Computed values

Compound; Case; Functional; Remark; Result
pristine Si(001)(2×1); "band of the As-H stretch of AsH2 bonded to Ge (the higher in wavenumber of 2 such; one mode per cell) at the reacting site after the step AsH3(g) → AsH2* + H* (at neighbouring atoms of two dimers in one row (bare Ge and bare Ge)), cell covering 2.4 square nanometres"; r2SCAN+rVV10; the product may have lower forms; "average length of the stretching bonds 1.523 Å; axial component of the bond's Cartesian interatomic force constant 16.6 eV/Å²"
Q³ α-cristobalite SiO2(101) surface (4.9 SiOH nm⁻²); "band of the Si-O stretch of O bonded to Hf and Si (mixed with the Hf-O stretch of O bonded to Hf and Si; one mode per cell) at the reacting site before the step Hf-O-H* + HfCl4 → Hf-O-HfCl3* + HCl (earlier: HfCl4 binds at O-H and loses Cl as HCl, then H2O replaces the grafted group's Cl with OH, releasing HCl (three times)), cell covering 1.6 square nanometres"; rev-vdW-DF2; -; average length of the stretching bonds 1.621 Å